Calculated properties

## BaBiTe2F (space group C2/m)
r2SCAN-L results
hole mass (harmonic mean over directions): 1.337 m_e

## Mg3Zn3Se5Te (space group No. 156)
MN15-L results
hole mass (harmonic mean over directions): 0.346 m_e

## Al5P2As2Sb (space group No. 160)
r²SCAN results
hole mass (harmonic mean over directions): 0.293 m_e

## K2CdGeTe4 (space group I-42m)
GGA-PBEsol results
hole mass (harmonic mean over directions): 0.604 m_e

## CsBrCl2 (space group No. 194), +1% (0001) biaxial strain
GLLB-SC results
remark: doubtful
hole mass (harmonic mean over directions): 2.859 m_e

## SnZrO3 (space group No. 38), +1% (010) biaxial strain
GGA-PBEsol results
hole mass (harmonic mean over directions): 0.562 m_e
energy relative to the unstrained cell: 1.354 meV/atom
mean in-plane stress, positive in tension: 1.748 GPa

## SrHfP2O8 (space group No. 147)
MGGAC results
hole mass (harmonic mean over directions): 2.291 m_e

## InGa3P4 (space group No. 156), -3% (10-10) biaxial strain
r2SCAN+rVV10 results
hole mass (harmonic mean over directions): 0.330 m_e
energy relative to the unstrained cell: 23.14 meV/atom
mean in-plane stress, positive in tension: -5.857 GPa

## CdIn2GeP4 (space group No. 121)
GGA-PBEsol results
hole mass (harmonic mean over directions): 0.146 m_e

## Ga4Al3As7 (space group R3), at 6 GPa
r²SCAN results
hole mass (harmonic mean over directions): 0.213 m_e

## KFeSe2 (space group C2/c)
r²SCAN results
hole mass (harmonic mean over directions): 1.047 m_e
largest spin moment on one atom: 3.375 μB
expt.: ordered moment 3 μB (for Fe, moment perpendicular to chain)

## Pb2ZrSnO6 (space group No. 25), -1% (001) biaxial strain
r²SCAN results
hole mass (harmonic mean over directions): 0.956 m_e
energy relative to the unstrained cell: 2.579 meV/atom
mean in-plane stress, positive in tension: -2.946 GPa

## MgNbRuAl (space group F-43m)
DFT-LDA results
remark: doubtful
hole mass (harmonic mean over directions): 0.353 m_e

## MgCu2TiO4 (space group No. 82)
GGA-PBEsol results
remark: doubtful: the gap is so narrow that the bands may be inverted
hole mass (harmonic mean over directions): 3.238 m_e

## NaHgF3 (space group R3c)
GGA-PBEsol results
remark: doubtful
hole mass (harmonic mean over directions): 2.320 m_e

## SrCaS2O8 (space group R-3)
r²SCAN results
hole mass (harmonic mean over directions): 2.828 m_e
shear modulus (Hill average): 28.74 GPa
Young's modulus (Hill average): 74.31 GPa
elastic constant C11: 101.5 GPa
elastic constant C12: 50.32 GPa

## LuCuO2 (space group No. 166)
optPBE-vdW results
remark: doubtful
hole mass (harmonic mean over directions): 1.541 m_e

## Pb3O4 (space group Pbam)
optB88-vdW results
hole mass (harmonic mean over directions): 0.547 m_e

## Mg2HfZrN4 (space group No. 10)
GGA-PBEsol results
hole mass (harmonic mean over directions): 0.463 m_e
shear modulus (Hill average): 135.0 GPa
Young's modulus (Hill average): 327.4 GPa
Poisson's ratio (Hill average): 0.213
longitudinal speed of sound in a polycrystal: 7.306 km/s

## MgCdZn2S4 (space group No. 121)
SCAN+rVV10 results
hole mass (harmonic mean over directions): 0.475 m_e

## B1 ZnO, -1% [111] uniaxial strain
PBEsol+D3(BJ) results
remark: doubtful
hole mass (harmonic mean over directions): 0.747 m_e
expt.: unstrained ZnO (P63mc): hole mass 0.59 m_e (overall value)

## Mg2ZnHgSSe3 (space group No. 6), under 2 GPa
r²SCAN results
hole mass (harmonic mean over directions): 0.351 m_e

## Mg2ZrSiO6 (space group No. 146)
HSE results
remark: doubtful
hole mass (harmonic mean over directions): 3.061 m_e

## ZrMo2S8 (space group No. 164)
mTASK results
hole mass (harmonic mean over directions): 0.781 m_e

## C6H7N3O3 (space group P21/c), +1.6% biaxial strain in the (001) plane, other dimensions held
rVV10 results
remark: doubtful
hole mass (harmonic mean over directions): 5.637 m_e

## Ca2TiO4 (space group P4122), +1.5% uniaxial strain along [001], other dimensions held
r²SCAN results
hole mass (harmonic mean over directions): 2.150 m_e

## Sr4Li3AgTe4F4 (space group No. 121)
r²SCAN results
remark: doubtful
hole mass (harmonic mean over directions): 0.614 m_e

## C22H8S6 (space group No. 2)
DFT-LDA results
hole mass (harmonic mean over directions): 4.565 m_e

## Pb2Al2O5 (space group No. 71)
GGA-PBEsol results
hole mass (harmonic mean over directions): 1.906 m_e

## BaSr2Lu2O6 (space group No. 139)
SCAN+rVV10 results
hole mass (harmonic mean over directions): 1.645 m_e

## BSe (space group Fmm2)
r2SCAN+rVV10 results
hole mass (harmonic mean over directions): 0.643 m_e
median energy of the optical transitions: 6.433 eV

## C8H22N2O20 (space group No. 2), under 4.5 GPa
HSE06+D3(BJ) results
remark: doubtful
hole mass (harmonic mean over directions): 2.261 m_e